Bi2Sr2O5 in P21/m, Zn incorporated on the Bi sublattice (site 2 of 2), substitution level 1/8
functional: MACE-MPA-0+D3(BJ) (machine-learned potential)
substitution energy: 1.08 eV

InGaSe2 in P4/mmm
functional: AM05
density of states within about 0.4 eV of the Fermi level: 0.379 states/eV per atom

VTaNa2Se4(11-20) slab in P-6m2, 3.5 Å thin film
functional: r²SCAN+D3(BJ)-ATM
remark: doubtful: it includes the strain energy of another functional's geometry
surface energy: 0.71 J/m2

Al3Mn in I4/mmm, Ga incorporated on the Al sublattice (site 1 of 2), substitution level 1/27
functional: r2SCAN
substitution energy: 0.22 eV

Al3V2 in C2/m
functional: PBEsol+DMFT
largest lasting moment of a d shell in the paramagnet: 0.176 μB
largest instantaneous moment of a d shell: 1.895 μB

SnGe12Si in R3m, neutral missing Ge atom (site 9 of 12), vs. pure elements, 42 atoms/cell
functional: LDA
remark: doubtful: it includes the strain energy of another functional's geometry
defect formation energy: 2.66 eV

Fe6MnGe in P-6m2, neutral O interstitial defect, vs. pure elements, 24 atoms/cell
functional: r2SCAN
defect formation energy: -1.31 eV

Sc4AsTe3(100) slab in I4/mmm, 14.2 Å thin film
functional: r2SCAN
density of states within about 0.2 eV of the Fermi level: 0.629 states/eV per atom

MoWTa3(001) slab in C2/m, 11.1 Å thin film
functional: PBEsol
density of states within about 0.2 eV of the Fermi level: 0.871 states/eV per atom

Hg6CdBeSe8 in P-42m, neutral missing Se atom (next to 1 Be), supercell size: 32 atoms
functional: PBEsol
largest shift of a host atom: 0.882 Å

InBa2Te4(100) slab in P21/m, 7.8 Å thin film
functional: r2SCAN
mean distance to the nearest neighbour: 2.995 Å
distance between the film's outermost nuclei: 7.339 Å
shortest distance between two atoms: 2.681 Å

Hg4Pd3Zr in I4/mmm
functional: MACE-MPA-0 (machine-learned potential)
volume: 19.2 Å³/atom